When SrAlGaB$_2$O$_7$ (space group R3) (biaxially strained by -3% in the (0001) plane) is calculated with MACE-MPA-0 (machine-learned potential) (remark: without LO-TO splitting), the highest optical phonon frequency at Γ is 1273 1/cm.